| Crystal | Symmetry | Method | Remark | ΔH_f [eV per atom] | expt. |
|---|---|---|---|---|---|
| SiGe2N4 | P21/m | PET-OMat-S (machine-learned potential) | - | -0.45 | - |
| AuCu₂Sn₃ | P6₃/mmc, No. 194 | SevenNet-0 (machine-learned potential) | - | -0.10 | - |
| K₂TeI₆ | I4/m, No. 87 | PET-MAD-S 1.6 (machine-learned potential) | - | -1.03 | - |
| RbAsF₄ | C2, No. 5 | OFR2 | doubtful: it includes the strain energy of another functional's geometry | -2.35 | - |
| As₂OS₂ | P4/nmm, No. 129 | HSE06+D3(BJ) | - | -0.32 | - |
| rock-salt ZnTe | - | r2SCAN | - | -0.23 | ZnTe (zincblende, F-43m): formation enthalpy = -120.5 kJ/mol (298 K) |
| FeMg6Ge2 | P-62m | MACE-MPA-0 (machine-learned potential) | - | -0.01 | - |
| Sn₂Mo₂S₃Se₅ | P3m1, No. 156 | HSE06 | doubtful: it includes the strain energy of another functional's geometry | -0.31 | - |